Simulation summary

At the r²SCAN level, a Zn atom (bonded to 4 O; 3.69 Å from the defect) at an O vacancy (charge 0; the missing O was bonded to 2 Ga and 1 Zn; nearest metals Ga at 1.5 Å, Ga at 1.5 Å, Zn at 2.1 Å, Zn at 3.0 Å and Zn at 3.4 Å) in amorphous ternary oxide containing gallium and zinc in a mole ratio of 1 to 5 (remark: not checked against measurements; a learned potential made the glass; with the core hole its sign may differ) shows a Zn 1s binding energy shift in the initial-state approximation, relative to the Zn mean in the pristine film of 0.22 eV and a Zn 1s binding energy shift without final-state effects, relative to the same atom in the absence of the defect of -0.01 eV. According to r²SCAN, a Zn atom (neighbours O at 1.94, 1.97, 2.10, 2.20 and 2.30 Å; nearest metal Zn at 2.48 Å) in amorphous In-Ga-Zn oxide (In:Ga:Zn = 2:1:3) (defect-free, quenched sample 4) (remark: not checked against measurements; a learned potential made the glass) has a Zn 1s binding energy shift in the initial-state approximation, relative to the Zn mean in the pristine film of -0.35 eV.